Simulation summary

scandium tantalum phosphide ScTaP2 in R3m
functional: r²SCAN
shear modulus G: 92.2 GPa
Young's modulus E: 229 GPa
Poisson's coefficient ν: 0.24
D_calc: 6.98 g/cc
B: 146 GPa
elastic anisotropy index Aᵁ: 0.38

intermetallic SrAg2 in P6/mmm
functional: r²SCAN
B0: 42 GPa

YbNa2P2O7 in P-1
functional: r²SCAN
average Bader volume per Na atom: 8.9 Å^3
average Bader volume per Yb atom: 15.5 Å^3
average Bader volume per P atom: 2.9 Å^3
average Bader volume per O atom: 17.0 Å^3

Ca7H12At2 in P-6
functional: r²SCAN
E_above_hull: 69 meV per atom
D_calc: 3.73 g/cc
formation energy with SOC: -0.717 eV per atom